With r2SCAN+D3(BJ), we obtain for TiSnTaS6 (space group R3) a calculated Eg of 0.00 eV.

Calculations on Cs2FeBrF6 (space group I4/mmm) with HSE12 yield a calculated Eg of 3.68 eV.